With r²SCAN, we obtain for MnFePt2Ni4 (#25) (under biaxial strain of +1.6% in the (001) plane) a net magnetization of 1.32 μ_B/atom.
Calculations on MnFe2MgN (P4/mmm) (+1% biaxial strain in the (001) plane) with r²SCAN (remark: doubtful: it relaxed to a cell whose proportions differ from the given one's by over 8%) yield a net magnetization of 1.64 μ_B/atom.
With r²SCAN, we obtain for LaMnIn5 (#123) (under biaxial strain of -0.5% in the (100) plane) a net magnetization of 0.49 μ_B/atom.
With SOGGA, we obtain for BaCaRh2O8 (C2) a net magnetization of 0.17 μ_B/atom.